Task: estimate the PBEsol result for PbGe7 in Pmm2 (+3% shear strain between [100] and [010]).
Answer: density of states N(E) averaged over approximately EF ± 0.2 eV 0.082 states/eV per atom, strain energy 1.794 meV per atom and shear stress τ 0.770 GPa

Q: What does PBE+D3(BJ) give for 3R-NbS₂ in R3m ([0001]–[112̄0] shear strain: +2.25%)?
A: The density of states N(E) averaged over approximately EF ± 0.2 eV is 0.858 states/eV per atom, the mean magnitude of the group velocity on the Fermi surface is 2.496 10⁵ m/s, the strain energy is 0.377 meV per atom and the shear stress τ is 0.301 GPa.

Task: estimate the vdW-DF-cx result for TiNbCSi in R3m.
Answer: density of states N(E) averaged over approximately EF ± 0.2 eV 0.607 states/eV per atom and mean magnitude of the group velocity on the Fermi surface 4.134 10⁵ m/s

Task: estimate the PBEsol result for IrCu2Ni in P3m1.
Answer: density of states N(E) averaged over approximately EF ± 0.2 eV 1.124 states/eV per atom, near-EF spin polarization -31.70 % and max. atomic spin moment ms 0.665 Bohr magnetons

Q: What does PBEsol give for intermetallic RuCoAl₂ in P4/mmm?
A: The density of states N(E) averaged over approximately EF ± 0.2 eV is 0.548 states/eV per atom, the mean magnitude of the group velocity on the Fermi surface is 3.992 10⁵ m/s, the Voigt–Reuss–Hill shear modulus is 117.9 GPa, the E_VRH is 296.6 GPa, the elastic stiffness c11 is 323.7 GPa and the elastic stiffness c12 is 137.2 GPa.

Q: What does PBE give for SrCaMoO₄ (strontium calcium molybdenum oxide) in I4mm?
A: The density of states N(E) averaged over approximately EF ± 0.2 eV is 0.358 states/eV per atom.

As measured, YSb (Fm-3m) has a melting point of 2310 °C (cubic).
Task: estimate the PBEsol result for B1 YSb.
Answer: density of states N(E) averaged over approximately EF ± 0.2 eV 0.149 states/eV per atom, melting point 2201 K and mean magnitude of the group velocity on the Fermi surface 7.428 10⁵ m/s

Task: estimate the r2SCAN result for NbWS4 in P-6m2.
Answer: density of states N(E) averaged over approximately EF ± 0.2 eV 0.445 states/eV per atom

Task: estimate the LDA result for Ga₃NPAs in P3m1 (+3.6% (112̄0) biaxial strain).
Answer: density of states N(E) averaged over approximately EF ± 0.2 eV 0.092 states/eV per atom, strain energy 24.76 meV per atom and ⟨σ∥⟩ (tension positive) 5.793 GPa

Q: What does r2SCAN give for MnFeNi6 in P4/mmm (+1.6% biaxial strain in the (001) plane)?
A: The density of states N(E) averaged over approximately EF ± 0.2 eV is 0.461 states/eV per atom, the near-EF spin polarization is -38.30 % and the max. atomic spin moment ms is 3.692 Bohr magnetons.

Q: What does r2SCAN give for In₄AlP₂Sb₃ in R3m (fixed In₄AlAs₂Sb₃ cell) (remark: doubtful)?
A: The density of states N(E) averaged over approximately EF ± 0.2 eV is 0.023 states/eV per atom.

Q: What does RPBE give for YZn5 in P6/mmm?
A: The density of states N(E) averaged over approximately EF ± 0.2 eV is 0.340 states/eV per atom.

Task: estimate the LDA result for TiTaSeTe₃ in P3m1 (fixed WTaSeTe₃ cell).
Answer: density of states N(E) averaged over approximately EF ± 0.2 eV 0.930 states/eV per atom

Task: estimate the r2SCAN result for WCS in C2/m (P = 2.5 GPa).
Answer: density of states N(E) averaged over approximately EF ± 0.2 eV 0.372 states/eV per atom

Task: estimate the PBEsol result for Sr₂BiNbS₆ (strontium bismuth niobium sulfide) in P4/mmm.
Answer: density of states N(E) averaged over approximately EF ± 0.2 eV 0.150 states/eV per atom

Task: estimate the PBEsol result for Ta₂TiC₃ (tantalum titanium carbide) in P3̄m1 (uniaxial strain ε = -3.6% along [0001]).
Answer: density of states N(E) averaged over approximately EF ± 0.2 eV 0.312 states/eV per atom

Q: What does PBE give for RuCoNi in I4mm?
A: The density of states N(E) averaged over approximately EF ± 0.2 eV is 1.410 states/eV per atom, the mean magnitude of the group velocity on the Fermi surface is 3.017 10⁵ m/s, the near-EF spin polarization is -3.85 % and the max. atomic spin moment ms is 0.930 Bohr magnetons.

Task: estimate the AM05 result for VTaSi₄ (vanadium tantalum silicide) in C2/m (remark: doubtful: the average over energy may be far from the value at the Fermi level itself, and can even change the other way).
Answer: density of states N(E) averaged over approximately EF ± 0.2 eV 0.336 states/eV per atom

Q: What does LDA give for SrZrNi₄Si₄ (strontium zirconium nickel silicide) in P4mm?
A: The density of states N(E) averaged over approximately EF ± 0.2 eV is 0.594 states/eV per atom.

Q: What does PW91 give for Cd₃PBi in Cmme (P = 1 GPa) (remark: doubtful)?
A: The density of states N(E) averaged over approximately EF ± 0.2 eV is 0.324 states/eV per atom.

Task: estimate the r2SCAN result for a sheet of HfMoZr2Te8 (remark: doubtful).
Answer: density of states N(E) averaged over approximately EF ± 0.2 eV 0.284 states/eV per atom

Task: estimate the PBEsol result for RuRhAl2 in Fm-3m (on the lattice of RuCoAl2).
Answer: density of states N(E) averaged over approximately EF ± 0.2 eV 0.264 states/eV per atom, mean magnitude of the group velocity on the Fermi surface 8.433 10⁵ m/s, Voigt–Reuss–Hill shear modulus 155.5 GPa, E_VRH 395.2 GPa, elastic stiffness c11 494.9 GPa and elastic stiffness c12 184.3 GPa

Q: What does revPBE give for intermetallic W₃Fe in R3̄m?
A: The density of states N(E) averaged over approximately EF ± 0.2 eV is 0.761 states/eV per atom, the mean magnitude of the group velocity on the Fermi surface is 4.578 10⁵ m/s, the near-EF spin polarization is 30.93 % and the max. atomic spin moment ms is 2.180 Bohr magnetons.

Q: What does RPBE give for VMoN₂ (vanadium molybdenum nitride) in P4/mmm?
A: The density of states N(E) averaged over approximately EF ± 0.2 eV is 0.822 states/eV per atom, the mean magnitude of the group velocity on the Fermi surface is 3.566 10⁵ m/s, the near-EF spin polarization is 16.21 % and the max. atomic spin moment ms is 1.031 Bohr magnetons.